Computed values

| crystal | case | functional | remark | ETS − EIS without zero-point energy [eV] |
|---|---|---|---|---|
| inward hopping of O at the Si termination of C54-TiSi2(111) | axes a < b < c, the most weakly bound atom of an adsorbed layer of 4.4 O atoms/nm² (3 per cell), with the others left on the surface, from its most stable site up to 2.15 Å deep to that 2.15 to 4.3 Å deep | r2SCAN+rVV10 on rescaled rev-vdW-DF2 geometries | not checked against measurements; the clean surface is partly reconstructed; metastable, as a structure with a displaced host atom lies lower; not the effective barrier, as the route passes a lower minimum that would trap the atom | 1.43 |